| crystal | space group | system | measured | method | remark | result |
|---|---|---|---|---|---|---|
| 15R-zinc(II) sulfide | - | under uniaxial strain of +1.2% in the [11-20] direction | unstrained ZnS (phase not stated): electronic permittivity = 5.13, refractive index = 2.3 (visible spectrum) | PBEsol | - | minimum optical phonon frequency ω_min at the Γ point (imaginary modes negative) 47.84 cm^-1; ε_∞ (isotropic average) 6.039; orientationally averaged refractive index in the long-wavelength limit 2.457 |
| ordered Ba0.25Sr0.75O | Pm-3m | under biaxial strain of -1% in the (001) plane | - | rigid-ion Morse (force field) | - | minimum optical phonon frequency ω_min at the Γ point (imaginary modes negative) 75.45 cm^-1 |
| corundum vanadium trioxide | R-3c | under biaxial strain of +2% in the (11-20) plane | - | r²SCAN | doubtful | minimum optical phonon frequency ω_min at the Γ point (imaginary modes negative) 186.2 cm^-1 |
| YPO2F2 | P-4m2 | - | - | PBEsol | - | minimum optical phonon frequency ω_min at the Γ point (imaginary modes negative) -550.0 cm^-1; reflectance at 589 nm 36.12 %; n(589 nm) 3.807; optical extinction coefficient at a wavelength of 589 nm 0.856; n(193 nm) 2.334; optical extinction coefficient at a wavelength of 193 nm 0.956 |